When the (0001) surface of Au (gold) in R-3m, #166 (d_slab = 4.8 Å) is calculated with hybrid DFT (HSE06) (remark: doubtful), the work function is 5.42 eV. Measurements on Au (phase not stated) find a work function of 5.2 eV (clean surface, in situ, UPS).